Formula & Space group & Case & Theory & Remark & Shortest Sc-N distance (among the unstrained crystal's neighbours, at the highest stress) [Å] & Longest Sc-N distance (among the unstrained crystal's neighbours, at the highest stress) [Å] \\
\hline
ScN & Fm-3m & in shear on (111) along [11-2], other stresses relaxed & r2SCAN & past the first instability in r2SCAN & 1.99 & 2.65 \\